Compound, Symmetry, Method, Shear modulus [GPa], Young's modulus [GPa]
beta-Nb₂N, -, GGA-PBEsol, 140, 360
Ti₃Al₇, "C2/m, no. 12", r²SCAN, 84, 203
Cu₄Al₆P₁₆S, "Fd-3m, no. 227", r²SCAN+rVV10, 36, 95
ZrFeSb, "F-43m, no. 216", r²SCAN, 71, 176
Hf₃TaC₄, "Pm-3m, no. 221", r²SCAN, 215, 510
ScCu₃Al₂, "Cmmm, no. 65", r²SCAN, 75, 186
Zr₃Se, "P4₂/n, no. 86", r²SCAN, 54, 140
CaSb₂O₄, "C2/m, no. 12", r²SCAN, 16, 39
ordered IrAsTe₀.₃₇₅Se₀.₆₂₅, "P1, no. 1", r²SCAN+rVV10, 107, 263
Ga₂GeO₅, "P-1, no. 2", r²SCAN, 85, 217
EuAg23MgRh7F48, P1, r²SCAN, 11, 31
Mo₃Co₂Si₃, "P6₃/mcm, no. 193", r²SCAN, 121, 308
MgMoO₄, "P-1, no. 2", r²SCAN, 39, 95
Ag12Cd5AlSn5MoTe12Se12, C2, r²SCAN+rVV10, 12, 33
FeTaO₄, "I4₁md, no. 109", r²SCAN+U, 104, 271
RhAlGe, "F-43m, no. 216", r²SCAN, 28, 78
Ti₆Ta₃Au₄C₆, "R3m, no. 160", r²SCAN, 100, 257
NbXeF₇, "P-1, no. 2", r²SCAN+rVV10, 6, 16
NbSiAs, "P4/nmm, no. 129", r²SCAN, 103, 255
TmTi31C32, C2/m, r²SCAN, 182, 443
Al₄SnO₈, "C2/m, no. 12", r²SCAN, 77, 200
Th₂SiC, "R-3m, no. 166", r²SCAN+rVV10, 44, 118
PdIrO₄, "P2/m, no. 10", r²SCAN, 94, 243
Ca₂TaSbO₇, "P-4m2, no. 115", r²SCAN, 107, 263